Computed values

When AgAlTeS [I2_12_12_1] is calculated with r2SCAN+rVV10, the electron mass parallel to the c-axis is 0.21 m0, the me* along b is 0.24 m0 and the effective mass of electrons along the crystallographic a axis is 0.26 m0.